HSE06 on r2SCAN geometries gives an O atom (bonded to 4 Ga; to 3 Ga without the defect; 3.81 Å from the defect) at an O vacancy holding two H (charge 0; as two H on metals; the missing O was bonded to 3 Ga; nearest metals Ga at 2.0 Å, Ga at 2.1 Å, Ga at 2.5 Å, Ga at 3.4 Å and In at 3.5 Å) in amorphous In-Ga-O with In:Ga = 1:5 (remark: such values missed their lab check; a learned potential made the glass) a nuclear quadrupole coupling constant C_Q of ¹⁷O of 2.97 MHz.